Ti2Bi (space group I4/mmm), (101) surface, ending in Ti over Ti and Ti by DFT (r2SCAN) → work function 3.71 eV